DFT results

Crystal  Case  Theory  Remark  Result
α-cristobalite SiO₂(101) terminated by 4.9 non-geminal single silanol groups per nm²  reaction O-Ru(C5H5)(CO)2* + H2O → O-Ru(OH)(CO)2* + CpH (co-reactant's ligand exchange; following O-H* + RuCpEt(CO)2 → O-Ru(C5H5)(CO)2* + C2H6; the grafted Ru is bonded to one O of the surface), 1.63 nm² supercell  RPBE//r²SCAN+rVV10  r2SCAN+rVV10 missed its lab check on barriers  barrier height referenced to the adsorbed state 1.44 eV; relative energy of the transition state (zero = separated reactants) 1.29 eV; reverse barrier from the adsorbed products 0.36 eV; max(Ej − Ei) over all states i and later states j of the reaction path, including the desorbed state 1.81 eV
otherwise H-covered Si(001)-2×1  reaction BH2* + H* → BH* + H2(g) (elimination from an adsorbed fragment; the group's H leaves with the other site's H) at the two atoms of one dimer (Ge-BH2 and Ge-H), 2.36 nm² cell  RPBE//r²SCAN+rVV10  not checked against measurements; other bonds change too; the surface rearranged as it relaxed  forward barrier from the beginning of the reaction path 1.47 eV; reverse barrier from the adsorbed products 0.25 eV
Cl-covered Si(001)-2×1 with rebonded SB steps  reaction H(g) + Cl* → HCl(g) (abstraction by a radical) at a surface Si atom that is rebonded to a step, 4.73 nm² cell  HSE06-D3(BJ)//r²SCAN+rVV10 with a CCSD(T) cluster correction  r2SCAN+rVV10 missed its lab check on barriers  barrier height referenced to the adsorbed state 0.53 eV; relative energy of the transition state (zero = separated reactants) 0.50 eV; reverse barrier from the adsorbed products 1.02 eV; max(Ej − Ei) over all states i and later states j of the reaction path, including the desorbed state 0.53 eV